First-principles data

compound	symmetry	method	mass density [g cm⁻³]	energy of cohesion [eV atom⁻¹]	total DOS at the Fermi energy [per eV per atom]
strontium zinc aluminum germanide (SrZn2Al2Ge2)	R-3m	r²SCAN	4.73	3.00	0.216